First-principles data

bare (110) face of tungsten, reaction SiH2(NEt2)2 → SiH(NEt2)2* + H* (SiH2(NEt2)2 = bis(diethylamino)silane) at a full inhibitor layer of (dimethylamino)trimethylsilane (bound by SiMe3(NMe2) → SiC5H14N* + ½ H2; 2.0 per nm²), less one molecule per cell,, in-plane cell area 1.48 nm² by r2SCAN+rVV10 → Bader charge of the reacting W atom at the transition state 0.15 e, Bader charge of the reacting Si atom at the transition state 1.89 e, Bader charge of the reacting H atom at the transition state -0.40 e
zincblende GaP (space group F-43m, no. 216), substitutional Ru on the Ga site (Ru(Ga)), total magnetic moment 0 μB for q = +1 and 1 μB for q = 0 by DD-r2SCAN (remark: such values missed their lab check) → emission FWHM at 0 K for electron capture in charge state +1 0.16 eV, full width at half maximum of the emission band at 0 K for hole capture at charge 0 0.15 eV
monoclinic (P21/c) HfO2 where Gd and Ge occupy 12.5% and 6.25% of the cation sites and compensating vacancies occupy 3.12% of the O sites, fully relaxed Hf26Gd4Ge2O62 supercell, one special quasi-random structure by r2SCAN (remark: a more distorted form of the stress-free monoclinic phase is lower) → ⟨ε^S⟩, static relative permittivity 17.8, smallest principal static relative permittivity, strain-clamped 15.4, middle principal static relative permittivity at fixed strain 18.1, greatest principal value of the static relative permittivity tensor at zero strain change 19.8
asymmetric 33.6° grain boundary (-2 -13 5)/(-3 -3 2) (Σ33) in bcc Ta by RPBE (remark: not checked against measurements; a lower structure may exist) → grain-boundary energy γGB 1.25 J/m²
intermediate in the aqueous cleavage of the Si-C bond of SiF3-CH3 (a cluster model of a low-k organosilicate) by acid hydrolysis with H3O⁺, 6 further explicit waters, etchant at 1 mol/L, associative path; at this point: adduct by ωB97M-V/SMD//B3LYP-D4 → WBI of the Si–C bond to the leaving group 0.79, partial charge on the central Si from IAO population analysis 1.90 e, q_IAO(leaving C) -0.93 e, Si-O Wiberg bond order (new bond) 0.69
gaseous ZnMe(GeH3), name: (germyl)(methyl)zinc by ωB97M-V//ωB97X-D3(BJ) (remark: not checked against measurements) → ionization energy without geometry relaxation 9.12 eV, AIE 8.59 eV, adiabatic electron affinity 0.01 eV, vertical photodetachment energy of the anion 0.75 eV
gas-phase reaction Al(EtCp)(CH3)2 → Al(cyclo[C(CH2CH2)CHCHCHCH])(CH3) + CH4 by optB88-vdW//PBE0-D3(BJ) (remark: the same calculation in ωB97M-V missed its lab check on main-group barriers) → Eyring activation enthalpy at 298 K (single step) 184.5 kJ/mol
adsorbate-free Ru (0001) facet, F atom (bonded to Mo, and to Ru of the surface; F-Mo 1.98 Å, F-surface Ru 2.15 Å; one of 3 alike) of intact adsorbed MoF6, at a coverage of 0.99/nm² by r2SCAN ΔSCF on r2SCAN+rVV10 geometries (remark: its lab check passed, but had no case like this; at best metastable, as a reacted form is lower) → F 1s core-level binding energy relative to EF (calibrated against one experimental peak) 683.95 eV
gas-phase reaction HfCp2Cl2 + cyclo[OSiH2OSiH2OSiH2] → Hf(OSiH2OSiH2OSiH2Cl)Cp2Cl, second reactant: a molecular model of a siloxane ring of three Si; surface modeled: silica by ωB97X-D3(BJ) → Hf–Cl distance in the product (broken bond) 4.34 Å, Hf-Cl Mayer BO (cleaved bond, product) 0.00, d(Hf–O) of the new bond in the product 1.97 Å, Hf–O Mayer bond order in the product (new bond) 0.95, d(Si–Cl) of the new bond in the product 2.06 Å, Si–Cl Mayer bond order in the product (new bond) 1.09
GaN (hexagonal, P63mc) with 6.25% Ge occupancy on the Ga site (2.7×10²¹ cm⁻³), periodically repeated neutral dopants, lattice constants fixed at the undoped r2SCAN values, no SOC by HSE06 on r2SCAN geometries (remark: not checked against measurements) → ΔE_VBM (doped minus undoped, host cores aligned) -0.080 eV, fraction of spectral weight preserved at the valence band edge 92 %, Ge-projected weight of the valence-band edge 0.3 %, CBM shift upon doping, with host-core alignment -0.474 eV, CBM spectral weight 94 %, CBM weight on Ge 7.6 %
H adatom on a freestanding 2H-MoSe2 monolayer by HSE06 (remark: the same atoms are lower as another defect; not checked against measurements) → E_f(q = 0), H2 gas reference 1.75 eV
an O vacancy with added Cl near the interface of amorphous SiO2 on amorphous InGaZnO4 (model 2), 0.4 Å into the amorphous SiO2 from interface 1 by HISS (remark: one site in one model; includes a wider rearrangement of the stack; not checked against measurements) → passivation reaction energy referenced to Cl2 molecules, with the Fermi level at mid-gap of amorphous InGaZnO4 (negative = exothermic) -2.85 eV, ΔE of the reaction defect + HCl → passivated defect + 1/2 H2 at EF = midgap of amorphous InGaZnO4 (ΔE < 0 exothermic) -1.83 eV
wurtzite AlN (space group P63mc, no. 186), substitutional Ca on the Al site (Ca(Al)), charge state -1, free-carrier scattering neglected, defect concentration 1 × 10²⁰ cm⁻³, directionally averaged by PBEsol (partly with r2SCAN force constants) + T-matrix and Boltzmann transport (remark: the same calculation in r2SCAN missed its lab check on dopants that give free carriers) → phonon thermal conductivity at 300 K with the defect's mass mismatch but unchanged force constants 270 W/(m K)
amorphous HfO2 with 6.7×10¹⁴ OH/cm², reaction Ru(tmm)(CO)3 → Ru(tmm)(CO)2* + CO (Ru(tmm)(CO)3 = tricarbonyl(trimethylenemethane)ruthenium) at a full inhibitor layer of trimethoxy(propyl)silane (bound by Si(nPr)(OMe)3 + H* → SiC5H13O2* + CH4O; 2.5 per nm²), less one molecule per cell,, 1.19 nm² supercell, gas pressure 10 Pa by transition-state theory on optB88-vdW//r2SCAN+rVV10 (remark: not checked against measurements; one patch of a glass that a learned potential made; with estimated vibrations) → log10 of the rate constant from the adsorbed state in s⁻¹ at 250 °C -6.2
Al(N(CH3)2)Cp adsorbed on Al/Sc-terminated Al3Sc(111) by rev-vdW-DF2 → maximum Al-C bond length within the adsorbate 2.22 Å, length of the longest C-C bond within the adsorbed species 1.45 Å
the gas-phase dissociation GaH3(C2H4) → GaH2(C2H4) + H by B2GP-PLYP-D3(BJ)//ωB97X-D3(BJ) (remark: not checked against measurements) → bond dissociation energy D_0 2.91 eV
aqueous cleavage of the Ti-N bond of Ti(OOH)(OH)2-NHTi(OH)3 (a cluster model of titanium nitride in peroxide) by H3PO4, 3 extra explicit H2O, [etchant] = 1 M, incoming ligand coordinates to the metal first by PBE0-D3(BJ)/SMD//B3LYP-D4 (remark: this method missed its lab check; the change with temperature is unreliable; the metal has fewer neighbors than in many solids, so may react far more easily than its film; the metal may hold too few waters; ωB97M-V's barriers on metals are below measured ones; forms with a further bridge, which can be much lower, were left out) → log10 k (Eyring, per bond, k in s⁻¹, 80 °C, 1 M etchant) 6.6, log10 k (Eyring, per bond, k in s⁻¹, 160 °C, 1 M etchant) 6.1
thermal ALD of CoAl on Al/Co-terminated CoAl(110) from CoH(PF3)4, then Al(CH3)2Cl, then H2, doses: 10 Pa for 2 s then 100 Pa for 10 s then 100 Pa for 10 s, with 5 s purges by a mean-field microkinetic model on RPBE//rev-vdW-DF2 (worse than guessing on published processes) (remark: this model missed its lab check; growth from the precursor alone may be false; no growth of CoAl; that may be false, as this functional puts deposition too far uphill) → net growth per cycle (GPC) of Al at 200 °C 0.00 atoms/nm², net growth per cycle (GPC) of Co at 200 °C 0.00 atoms/nm², net growth per cycle (GPC) of Al at 300 °C 0.00 atoms/nm², net growth per cycle (GPC) of Co at 300 °C 0.00 atoms/nm²
non-crystalline In–Ga–Zn oxide with [In]:[Ga]:[Zn] = 1:3:6, Zn atom (neighbours O at 1.91, 1.93 and 1.98 Å; nearest metal Zn at 2.87 Å; 3.93 Å from the defect) at an O vacancy holding one H (charge 0; as H on metal; the missing O was bonded to 1 Ga and 3 Zn; nearest metals Zn at 1.8 Å, Ga at 1.9 Å, Zn at 2.2 Å, Zn at 2.7 Å and Zn at 3.5 Å) by r2SCAN (remark: not checked against measurements; a learned potential made the glass; it may ionize in a larger cell; the isotropic part lacks core polarization; this form is never the stable one in HSE06) → ⁶⁷Zn isotropic hyperfine parameter A_iso 67.9 MHz, principal ⁶⁷Zn HFCC (smallest in magnitude) 62.8 MHz, zinc-67 principal hyperfine parameter A of intermediate magnitude 65.1 MHz, principal ⁶⁷Zn hyperfine coupling constant of largest magnitude 75.9 MHz
a-InGaZnO4 obtained at a quenching rate of 270 K ps⁻¹, In atom (with a share of the trapped electrons; neighbours O at 2.12, 2.14 and 2.18 Å; nearest metal In at 2.90 Å; 3.11 Å from the defect) at interstitial H (charge -1; as a hydroxyl; nearest metals Ga at 2.5 Å, Ga at 2.6 Å, Zn at 2.6 Å, In at 2.7 Å and Ga at 2.8 Å) by r2SCAN ΔSCF (remark: not checked against measurements; a learned potential made the glass; it may ionize in a larger cell; metals trap two of the electrons, and in HSE06 such forms are almost never as stable as charge +1; includes a lasting rearrangement of the glass; without the cell's charged background, about 0.2 eV higher per unit of positive charge) → In 3d core-level shift (CLS) from the mean In binding energy in the pristine film -0.53 eV
pristine MgO(100) surface, reaction Mg* + 2 CH3OH(g) → Mg vacancy holding 2 H + Mg(OCH3)2(g) at a top Mg atom (originally bonded to 5 O), 1.41 nm² slab cell by RPBE//r2SCAN+rVV10 (remark: r2SCAN+rVV10 missed its lab check on which materials etch) → total reaction energy per atom removed 2.59 eV
head-to-tail 90° (101) domain wall in tetragonal PbTiO3 containing a substitutional F_O defect, defect of charge +1 located at (0, 0.5, 0.5) in the paraelectric parent cell, one per 89 Å² of wall area by PBEsol on r2SCAN+rVV10 geometries (remark: not checked against measurements; a lower bound) → activation energy for motion of an equal area of pristine domain wall 0.047 eV
CuAu-ordered GaAlAs2 (space group P-4m2, no. 115), substitutional F on the As site (F(As)), atomically ordered alloy, each species in equilibrium with its pure elemental phase by HSE06 (remark: not checked against measurements) → defect formation energy with EF halfway between the VBM and CBM -1.31 eV, q minimizing the formation energy E_f(q) at EF = Eg/2 above the VBM 0.00 e, energy of formation for net charge +2 with the electron chemical potential at the VBM -2.76 eV, energy of formation for net charge 0 with the electron chemical potential at the VBM -1.31 eV, energy of formation for net charge -2 with the electron chemical potential at the VBM 1.74 eV
aqueous conversion of [Y(C3H2O4)(H2O)5]⁺ (capped trigonal prismatic, singlet, ligand bound by 2 carboxyl O) to [Y(C3H2O4)(H2O)8]⁺ (tricapped trigonal prismatic, singlet, ligand bound by 1 carboxyl O), balanced by liquid water; ligand, in any protonation state: malonate by r2SCAN-D4/SMD//B3LYP-D4 with no outer waters (remark: not checked against measurements) → standard free energy change ΔG° at 25 °C 20.5 kJ/mol